DFT results

We ran DFT-r2SCAN on Sr2PdAu2 (C2/m) and found that its electronic density of states at the Fermi level N(EF) is 0.34 per eV per atom.